crystal; case; theory; remark; mean length of the stretching bonds [Å]
α-cristobalite SiO2(101) with 4.9 single silanols per nm²; "band of the O-H stretch of hydrogen-bonded OH bonded to Hf (mixed with the O-H stretch of weakly hydrogen-bonded OH bonded to Si; one mode per cell) at the reacting site after the step O-HfBr3* + H2O → O-HfBr2(OH)* + HBr (earlier: HfBr4 binds at O-H and loses Br as HBr), 1.6 nm² cell"; rev-vdW-DF2; the product may have lower forms; 0.980